First-principles data

A surface Ge atom (bonded to 4 Ge, and to Al of the adsorbate; 1.9 Å below the adsorbate-free surface's top heavy atom) beside the adsorbed product of the step AlMe2* → AlMe* + Me* (earlier: AlMe3 monomer dissociates at its bond to Me) on bare Ge(100) slab with p(2×2) dimer buckling (coverage 0.78 per nm²) was studied in PBEsol ΔSCF on r2SCAN+rVV10 geometries (remark: its lab check passed, but had no case like this; a 3p hole stands in for the 3d one; the product may have lower forms), where its Ge 3d5/2 binding energy (referenced to the vacuum level of the adsorbate-free surface, calibrated to one measured line) equals 33.56 eV and its XPS chemical shift of Ge 3d5/2 from the substrate component equals -0.26 eV.